First-principles data

formula & symmetry & case & theory & remark & result \\
\hline
4H-CSi & P6_3mc, No. 186 & Mn_i, 4H polytype, +1 charge state, defect concentration 1×10²⁰ cm⁻³, free-carrier scattering neglected & HSE06 (partly with r2SCAN force constants) + T-matrix and Boltzmann transport & the same calculation in r2SCAN missed its lab check on dopants that give free carriers; the defect's scattering is probably a little low & average phonon-defect scattering rate at 2 THz due to force-constant changes only 0.046 ns⁻¹; average phonon-defect scattering rate at 3 THz due to force-constant changes only 0.24 ns⁻¹; average phonon-defect scattering rate at 4 THz due to force-constant changes only 0.74 ns⁻¹; average phonon-defect scattering rate at 6 THz due to force-constant changes only 4.4 ns⁻¹; average phonon-defect scattering rate at 8 THz due to force-constant changes only 45 ns⁻¹; average phonon-defect scattering rate at 12 THz due to force-constant changes only 95 ns⁻¹ \\
alpha-Ga2O3 & - & Sb_Ga, charge +2, defect conc. 1E20 cm-3, w/o free-carrier scattering & r2SCAN + T-matrix and Boltzmann transport & this method missed its lab check on dopants that give free carriers; the defect's scattering is probably a little low & average phonon-defect scattering rate at 1.5 THz due to force-constant changes only 0.47 ns⁻¹; average phonon-defect scattering rate at 2 THz due to force-constant changes only 1.8 ns⁻¹; average phonon-defect scattering rate at 3 THz due to force-constant changes only 13 ns⁻¹; average phonon-defect scattering rate at 4 THz due to force-constant changes only 50 ns⁻¹; average phonon-defect scattering rate at 6 THz due to force-constant changes only 37 ns⁻¹; average phonon-defect scattering rate at 8 THz due to force-constant changes only 89 ns⁻¹ \\
GaInO4Zn & R3m, No. 160 & As_Ga, ordered cell, neutral defect density 1e20 cm⁻³ & r2SCAN + T-matrix and Boltzmann transport & this method missed its lab check; the real, disordered material conducts heat much less well; rough, as an atom is too loosely held to be harmonic & average phonon-defect scattering rate at 0.5 THz due to force-constant changes only 0.078 ns⁻¹; average phonon-defect scattering rate at 1 THz due to force-constant changes only 1.8 ns⁻¹; average phonon-defect scattering rate at 1.5 THz due to force-constant changes only 31 ns⁻¹; average phonon-defect scattering rate at 2 THz due to force-constant changes only 160 ns⁻¹; average phonon-defect scattering rate at 3 THz due to force-constant changes only 69 ns⁻¹; average phonon-defect scattering rate at 4 THz due to force-constant changes only 60 ns⁻¹ \\
cubic diamond (C) & - & Au_C, neutral defect with 3 unpaired electrons, concentration 1 × 10²⁰ cm⁻³ & PBEsol (partly with r2SCAN force constants) + T-matrix and Boltzmann transport & the same calculation in r2SCAN missed its lab check; leaves out scattering by the defect's spin or reorientation; from a small supercell, whose images affect the defect strongly & average phonon-defect scattering rate at 4 THz due to force-constant changes only 0.24 ns⁻¹; average phonon-defect scattering rate at 6 THz due to force-constant changes only 1.3 ns⁻¹; average phonon-defect scattering rate at 8 THz due to force-constant changes only 4.7 ns⁻¹; average phonon-defect scattering rate at 12 THz due to force-constant changes only 70 ns⁻¹; average phonon-defect scattering rate at 16 THz due to force-constant changes only 160 ns⁻¹; average phonon-defect scattering rate at 24 THz due to force-constant changes only 97 ns⁻¹ \\
wurtzite AlN & - & Sr_Al, charge -1, defect conc. 1E20 cm-3, w/o free-carrier scattering & HSE06 (partly with r2SCAN force constants) + T-matrix and Boltzmann transport & the same calculation in r2SCAN missed its lab check on dopants that give free carriers; the defect's scattering is probably a little low & average phonon-defect scattering rate at 2 THz due to force-constant changes only 1.6 ns⁻¹; average phonon-defect scattering rate at 3 THz due to force-constant changes only 14 ns⁻¹; average phonon-defect scattering rate at 4 THz due to force-constant changes only 160 ns⁻¹; average phonon-defect scattering rate at 6 THz due to force-constant changes only 160 ns⁻¹; average phonon-defect scattering rate at 8 THz due to force-constant changes only 110 ns⁻¹; average phonon-defect scattering rate at 12 THz due to force-constant changes only 59 ns⁻¹ \\